Calculated properties

compound & symmetry & case & method & remark & result \\
\hline
diamond (carbon) & - & Hf on a lattice site ($\mathrm{Hf_{C}}$), charge -1, spin 1/2, about D2d symmetry, nucleus: C with 4 C at 1.51 to 1.54 Å, 5.07 Å from the atom with the most spin, mean of 8 alike & r²SCAN on HSE06 geometries & - & Voronoi spin population of the atom 0.002 electrons \\
wurtzite aluminum nitride & - & C–Mg complex ($\mathrm{C_{N}}$–$\mathrm{Mg_{Al}}$), in its lowest form at each charge & r²SCAN & not checked against measurements & lowest principal value of the defect elastic dipole, q = -1, Fermi energy at the valence-band maximum (expansion positive) 0.1 eV; middle eigenvalue of the elastic dipole tensor, charge state -1, E$_{F}$ at the valence band maximum (positive for lattice expansion) 17.9 eV; P$_{max}$(q = -1, E$_{F}$ = E$_{VBM}$), largest eigenvalue of the elastic dipole tensor (positive = expansion) 17.9 eV \\
second intermediate in the aqueous oxidation of the Si-Sn bond of SiH3-SnH3 (a cluster model of SiGeSn) by HO2⁻ & - & 3 further explicit waters, etchant at 1 mol/L, multistep oxidation; at this point: with the bond broken and a new group on the center & ωB97M-V/SMD//B3LYP-D4 & - & partial charge on the central Si from IAO population analysis 1.01 e; IAO atomic charge on the departing Sn atom -0.21 e; Si–O Wiberg index for the newly created bond 0.68 \\
cubic boron arsenide & F$\bar{4}$3m & vanadium-for-B substitution, net spin 2 μB at charge 0 and 3 μB at charge -1, in a metastable form at charge -1 & DD-r²SCAN & such values missed their lab check & emission bandwidth at 0 K for hole capture by a center of charge -1 0.14 eV \\
monoclinic ZrO2 & P21/c & Sr on Zr's site, net spin 0 μB at charge 0 and 1 μB at charge -1, in a metastable form at charge -1 & HSE06 & one charge is never the lowest (negative U); the carrier changes its orbital on the way; one vibration describes it poorly; the host also self-traps holes; from an extrapolated curve; such barriers missed their lab check, and real ones can be far lower & hole capture barrier from Marcus theory (initial charge state -1) 0.17 eV \\
the second transition state in the aqueous cleavage of the Si-H bond of SiH2(GeH3)-H (a cluster model of SiGe) by NH2O⁻ & - & 3 further explicit waters, etchant at 1 mol/L, associative path; at this point: Si-H breaks and H transfer & ωB97M-V/SMD//B3LYP-D4 & - & Wiberg bond index of the Si–H bond to the leaving group 0.19; partial charge on the central Si from IAO population analysis 0.79 e; IAO atomic charge on the departing H atom -0.27 e \\
amorphous Ga-Zn oxide (Ga:Zn = 2:1) & - & O atom (bonded to 3 Ga; 2.67 Å from the defect) at interstitial H (charge -1; as a hydroxyl; nearest metals Ga at 2.2 Å, Ga at 2.2 Å, Zn at 2.4 Å, Ga at 2.9 Å and Ga at 3.1 Å) & HSE06 on r²SCAN geometries & such values missed their lab check; a learned potential made the glass; metals trap two of the electrons & ¹⁷O quadrupolar coupling constant C_Q 5.90 MHz \\
baddeleyite-type hafnia & - & B-for-Hf substitution ($\mathrm{B_{Hf}}$), charge -1, B relaxed off the site, like an interstitial beside a vacancy & HSE06 (partly with r²SCAN force constants) + T-matrix & not checked against measurements; the defect's scattering is probably a little low; a charged defect's resonance can depend on the cell's size; the host's anharmonic force constants fit less well than usual & first (lowest) phonon-scattering resonance frequency, from phase shifts, whether sharp or broad 4.3 THz \\
the reaction HCOOH* → HCO* + OH* on Ru(0001) precovered with 11.8 F per nm² & - & 1.02 nm² cell & harmonic transition-state theory on optB88-vdW//rev-vdW-DF2 & the same calculation in rev-vdW-DF2 missed its lab check on clean surfaces' barriers; the barrier may be too high, as the path starts above the reactants' lowest state & base-10 logarithm of the forward reaction rate constant in s⁻¹ at 200 °C -9.6; base-10 logarithm of the forward reaction rate constant in s⁻¹ at 300 °C -5.8; base-10 logarithm of the forward reaction rate constant in s⁻¹ at 400 °C -3.1; common logarithm of the rate constant of the back reaction in s⁻¹ per site, at 300 °C and unit coverages 9.3; log10 of the reactive sticking probability at 300 °C, assuming no blocking by the layer -11.1 \\
uncovered Mo(110) substrate & - & one impact of a neutral 35 eV Ar atom, incident along the normal, aimed at a point 0.1 Å from the highest Mo atom, on a line that passes 0.10 Å from Mo at the top and 1.47 Å from Mo 2.1 Å below the top, slab at 0 K, depths below the host's highest atom, negative above it & r²SCAN molecular dynamics & one trajectory, not a mean & projectile d$_{NN}$ (t = 1 fs) 4.17 Å; projectile d$_{NN}$ (t = 6 fs) 3.52 Å; projectile d$_{NN}$ (t = 11 fs) 2.87 Å; projectile d$_{NN}$ (t = 16 fs) 2.22 Å; projectile d$_{NN}$ (t = 21.4 fs) 1.60 Å; projectile d$_{NN}$ (t = 25.2 fs) 1.43 Å \\
4H-SiC & P63mc & Mg on Si's site next to interstitial C, on the quasi-cubic site of Si, net spin 1 μB at charge -1 and 0 μB at charge -2 & DD-r²SCAN & such values missed their lab check & emission bandwidth at 0 K for hole capture by a center of charge -2 0.47 eV \\
α-cristobalite SiO2(101) with 2.4 OSiMe3 and 2.4 OH per nm² & - & Si atom (in Cl2Si; bonded to 2 Cl, and to C and Si of the surface) of reacted SiCl2 (turned into CH3Cl2Si (with CH3 from the slab, on Si)), coverage 0.61 per nm² & r²SCAN on r²SCAN+rVV10 geometries & one of several forms of this termination; other products may be lower & Bader atomic charge q(Si) in the electronic ground state 1.87 e; Bader charge on Si in the core-hole state, including the charge of the hole 1.16 e; Bader electrons gained by the adsorbate upon core-hole creation (overestimates the charge transfer) 1.03 \\
amorphous In-Ga-Zn-O (In:Ga:Zn = 2:1:3) & - & Zn atom (neighbours O at 1.94, 1.97 and 2.03 Å; H at 1.67 Å; nearest metal Zn at 2.91 Å; 1.67 Å from the defect) at interstitial H (charge -1; as H on metal; nearest metals Zn at 1.7 Å, Ga at 1.8 Å, In at 2.6 Å, Ga at 3.0 Å and Zn at 3.0 Å) & r²SCAN ΔSCF & not checked against measurements; a learned potential made the glass; usually not the lowest form at this charge; without the cell's charged background, about 0.2 eV higher per unit of positive charge & E$_{B}$(Zn 2p) − ⟨E$_{B}$(Zn 2p, defect-free film)⟩ -0.03 eV \\
wurtzite indium(III) nitride & - & Pd interstitial defect ($\mathrm{Pd_{i}}$) & r²SCAN & - & nearest-neighbour Pd–N distance, charge state +1 2.00 Å \\
amorphous In-Ga-Zn oxide (In:Ga:Zn = 4:1:1) & - & In atom (bonded to 4 O at 2.03 to 2.20 Å), defect-free, quenched sample 6 & HSE06 on r²SCAN geometries & such values missed their lab check, which had only other elements; a learned potential made the glass; the sign means little, as η is near 1 & quadrupole coupling constant C_Q of ¹¹⁵In -320 MHz \\
hydrogenated a-SiCN containing 21 atom % H (Si$_{46}$N$_{32}$C$_{26}$H$_{28}$ supercell) & - & reaction Si-C + H2 → Si-H + H-C of one molecule with one Si-C bond, at one 1.9 Å bond picked as typical, with the attacked Si bonded to 3 N and 1 C, and the leaving C to 1 H and 3 Si at angles of 87°, 123° and 136° to the bond, in the product & r²SCAN+rVV10 & the glass is a bond-switching model & distance between the attacked Si and the leaving C 2.71 Å; Si(attacked)–H(attacking, from the molecule) distance 1.49 Å; interatomic distance between the reacting molecule's attacking H and the migrating H 2.37 Å; distance between the leaving-group carbon and the transferring hydrogen 1.08 Å \\
InGaZnO$_{4}$ (amorphous, 6.9 surface OH per nm²) & - & N atom (in C8H19N2Ta; bonded to 2 C and Ta) of the adsorbed product of the step O-H* + O-Ta(NtBu)(NEt2)2* → (O)2Ta(NtBu)(NEt2)* + HNEt2 (earlier: Ta(NtBu)(NEt2)3 binds at O-H and loses NEt2 as HNEt2), coverage 0.86 per nm² & HSE06 ΔSCF on r²SCAN+rVV10 geometries & not checked against measurements; one small patch, and a learned potential made the glass; the surface is metastable, as it has a lower form; the product may have lower forms & N 1s core-electron binding-energy shift compared with N bonded to 2 C and Ta in isolated gas-phase Ta(NtBu)(NEt2)3 -0.70 eV \\
gaseous WCl5(NiPr2) & - & name: pentachloro(diisopropylamido)tungsten & PBE0-D3(BJ)//ωB97X-D3(BJ) & not checked against measurements & VIE 9.16 eV; VEA 3.37 eV; adiabatic electron affinity EA_ad 3.57 eV; vertical electron detachment energy of the anion 3.70 eV \\
rhombohedral LAO & R$\bar{3}$c & Ca-for-La substitution ($\mathrm{Ca_{La}}$), net spin 2 μB at charge +1 and 1 μB at charge 0 & DD-r²SCAN & - & generalised configuration coordinate offset ΔQ between the +1 and 0 charge states 2.52 amu^½ Å; largest shift in atomic position between the relaxed +1 and 0 charge states 0.18 Å \\
perovskite SrHfO$_{3}$:Bi,Li (1 Bi_Sr + 1 Li_Sr per 8 f.u.) & - & lowest arrangement found, stress-free, space group Pm, pseudocubic axes a ≤ b ≤ c, single domain at 0 K and fixed strain & LDA & not checked against measurements; the cell is polar, so this may be a frozen ferroelectric's response & dielectric constant along c between fields of ±1 MV/cm 84.1; ΔP$_{c}$ at 1 MV/cm 7.35 μC/cm²; energy-storage density W at E = 1 MV/cm (E ∥ c) 2.87 J/cm³ \\
Pt on Zr's site in amorphous Ni50Zr50 & - & mean over sites & RPBE on r²SCAN geometries & not checked against measurements; a learned potential made the glass; only 2 sites gave a value & substitution energy with bulk Pt and bulk Zr as reference states -1.15 eV \\
the reaction Rh(CH2CHCHCH2)(Cp)* → Rh(cyclo[CCHCHCHCH])(CH2CHCHCH2)* + H* on Rh(111) precovered with 12.7 H per nm² & - & 1.57 nm² cell & r²SCAN+rVV10//rev-vdW-DF2 & the same calculation in rev-vdW-DF2 missed its lab check on clean surfaces' barriers; the barrier may be too high, as the path starts above the reactants' lowest state; the slab's lower magnetic state isn't used & transition-state level on the energy profile, with the gas-phase reactant as zero -0.73 eV; transition-state energy relative to that on the clean surface, both referenced to the gas phase 2.02 eV \\
amorphous Ga-Zn oxide (Ga:Zn = 1:1) & - & Zn atom (bonded to 4 O at 1.90 to 2.01 Å), defect-free, quenched sample 3 & HSE06 on r²SCAN geometries & such values missed their lab check; a learned potential made the glass & ⁶⁷Zn quadrupole coupling constant (C_Q) 18.4 MHz \\
otherwise adsorbate-free GaAs(110) surface & - & reaction Ga(C2H5)2* → GaC2H5* + H* + C2H4(g) (β-hydride elimination; the group's β H atom goes to a surface Ga atom that is three or more bonds from its site) at two bonded surface atoms (Ga-H and As-Ga(C2H5)2), 1.35 nm² cell & rev-vdW-DF2//r²SCAN+rVV10 & not checked against measurements & activation energy 1.25 eV; barrier for the back reaction of the adsorbed products 0.50 eV; maximum uphill energy along the full pathway through desorption, from any state to any later one 1.26 eV \\
cubic scandia & - & N–Zr complex ($\mathrm{N_{O}}$–$\mathrm{Zr_{Sc}}$), charge 0, on the Sc site with 6 O at 2.08 to 2.16 Å, atom: N with 1 Zr at 2.02 Å and 3 Sc at 2.08 to 2.16 Å, part of the defect & HSE06 ΔSCF on r²SCAN geometries & such values missed their lab check & N 1s binding energy minus that of nitrogen substituting for oxygen in charge state -1 0.70 eV \\
the reaction I2* → 2 I* on W(110) & - & - & r²SCAN+rVV10//rev-vdW-DF2 & the same calculation in rev-vdW-DF2 missed its lab check; no saddle, as the path falls straight to the products; a reactant or product has no intact minimum & barrier along the proposed path, relative to the gas-phase reactant -2.59 eV \\
bare Au(111) & - & ordered monolayer of the phosphonic acid C11H23O3P (R-PO(OH)2 → RPO3H* + ½ H2, R = undec-10-enyl), 4.58 molecules per nm², 1 per cell & rev-vdW-DF2 & without the herringbone reconstruction & tail gauche bond count 0 per cell; average number of molecule–surface bonds 2 per molecule; mean O_ads–Au_surf bond length 2.27 Å \\
luzonite Ga3AlAs4 & P-43m & Cr on Al's site, an ordered alloy & r²SCAN with HSE06 band edges & less sure for a partly filled d or f shell; a charge may not be stable; this method missed its lab check & E(-1/-2) - E$_{VBM}$ 1.57 eV; E$_{CBM}$ - E(-1/-2) 0.10 eV \\
the reaction Ir(CH2CHCH2)(CO)3* → Ir(CH2CCH2)(CO)3* + H* on Ir(211) precovered with 2.2 CH2CHCH2 per nm² & - & 1.82 nm² cell & rev-vdW-DF2 & - & breaking C-H bond distance at the TS 1.49 Å; absolute value of the transition-state imaginary frequency, frozen slab 684 1/cm; net Bader charge of the adsorbate at the transition state -0.86 e; E$_{ZPE}$(TS) − E$_{ZPE}$(IS) -0.13 eV \\
cleavage of the Zr-O bond in ZrF$_{3}$-OSi(OH)$_{3}$ (a model cluster for Zr silicate) by aqueous H$_{3}$PO$_{4}$ & - & 3 further explicit waters, etchant at 1 mol/L, a path on which the metal first binds the new group & PBE0-D3(BJ)/SMD//B3LYP-D4 & this method missed its lab check; the metal has fewer neighbors than in many solids, so may react far more easily than its film; the metal may hold too few waters; ωB97M-V's barriers on metals are below measured ones; forms with a further bridge, which can be much lower, were left out & overall free-energy barrier ΔG‡ (25 °C, largest climb from the reactants or any earlier minimum) 35.6 kJ mol⁻¹; log10(k$_{Eyring}$/s⁻¹) per bond at 25 °C with 1 mol/L etchant 6.6 \\
zinc-blende SiGe & F$\bar{4}$3m & Ga–vacancy complex ($\mathrm{Ga_{Si}}$–$\mathrm{V_{Si}}$), an ordered alloy, charge 0, spin 1/2, about C1 symmetry, nucleus: Si with 4 Ge at 2.39 to 2.43 Å, 5.95 Å from the atom with the most spin & r²SCAN on HSE06 geometries & the isotropic part lacks core polarization & isotropic ²⁹Si hyperfine parameter A$_{iso}$ -28.8 MHz; anisotropic part b of the silicon-29 hyperfine interaction (where A∥ = a + 2b) -5.14 MHz \\
amorphous-phase Ru$_{50}$Ti$_{50}$ & - & melt-quenched, atoms at rest & PBEsol + Kubo-Greenwood & the same calculation in r2SCAN missed its lab check on glasses; a learned potential made the glass & residual resistivity ρ$_{0}$ 158 uOhm cm \\